First-principles data

Task: estimate the HSE06 result for LiMgTiTaO₆ in R3.
Answer: computed Eg^dir 5.33 eV

Task: estimate the r2SCAN result for YScO₂(O₂) in Cm.
Answer: theoretical density 4.67 g/cm^3, E_hull (compound itself excluded from the hull) 77 meV/atom and cohesive energy 6.39 eV per atom

Q: What does r2SCAN+U+rVV10 give for Cu₂V₂O₇ in Cmcm?
A: The net magnetization is 0.0 μB per atom.

Task: estimate the r2SCAN result for NaWO₃ in P1̄.
Answer: net magnetization 0.0 μB per atom